Task: estimate the rev-vdW-DF2//r²SCAN+rVV10 result for tricarbonyl(1,3-cyclohexadiene)ruthenium adsorbed on amorphous SiO2 with 4.1 OH per nm² (0.69 intact molecules per nm²) (remark: the same calculation in r2SCAN+rVV10 missed its lab check; one small patch, and a learned potential made the glass; the surface is metastable, as it has a lower form).
Answer: E<sub>slab</sub>+ads − E<sub>slab</sub> − E<sub>ads</sub>,free -0.80 eV

Q: What does rev-vdW-DF2//r²SCAN+rVV10 give for SrCp2 adsorbed on hydroxylated α-Al2O3(0001), with 15.3 bridging OH per nm² (0.73 intact molecules per nm²) (remark: not checked against measurements)?
A: The E<sub>slab</sub>+ads − E<sub>slab</sub> − E<sub>ads</sub>,free is -1.60 eV.

Task: estimate the RPBE-D3//r²SCAN+rVV10 result for MeOH adsorbed on Ge(100)-(2×1), with one OH and one H on each dimer, and every OH on the same side of the row (0.78 intact molecules per nm²) (remark: not checked against measurements).
Answer: E<sub>slab</sub>+ads − E<sub>slab</sub> − E<sub>ads</sub>,free -0.65 eV

Task: estimate the RPBE-D3//r²SCAN+rVV10 result for benzene adsorbed on bare Cu2O(111) (coverage 0.81 per nm², intact).
Answer: E<sub>slab</sub>+ads − E<sub>slab</sub> − E<sub>ads</sub>,free -1.18 eV

Q: What does r²SCAN+rVV10//rev-vdW-DF2 give for Al(N(CH<sub>3</sub>)<sub>2</sub>)F<sub>2</sub> on the Al-terminated Al<sub>3</sub>Ti(110) surface (remark: the same calculation in rev-vdW-DF2 missed its lab check)?
A: The chemisorption or physisorption energy (negative if bound) is -2.75 eV and the E<sub>f</sub> [Al(s)/CH<sub>4</sub>(g)/NH<sub>3</sub>(g)/HF(g)/H<sub>2</sub>(g) references] is -3.54 eV.

Task: estimate the rev-vdW-DF2//r²SCAN+rVV10 result for AsH<sub>3</sub> on an unsupported h-BN monolayer (0.74 intact molecules per nm²) (remark: not checked against measurements).
Answer: E<sub>slab</sub>+ads − E<sub>slab</sub> − E<sub>ads</sub>,free -0.19 eV

Task: estimate the rev-vdW-DF2//r²SCAN+rVV10 result for hydroxylated monoclinic ZrO<sub>2</sub>(-111) (4.5 bridging OH per nm²) with adsorbed SF<sub>4</sub> (0.75 intact molecules per nm²) (remark: not checked against measurements; at best metastable, as a reacted form is lower in r2SCAN+rVV10).
Answer: E<sub>slab</sub>+ads − E<sub>slab</sub> − E<sub>ads</sub>,free -0.84 eV

Task: estimate the rev-vdW-DF2 result for EtOH adsorbed on Co(0001), with a full layer of H in fcc hollows (1.19 intact molecules per nm²) (remark: not checked against measurements).
Answer: E<sub>slab</sub>+ads − E<sub>slab</sub> − E<sub>ads</sub>,free -0.29 eV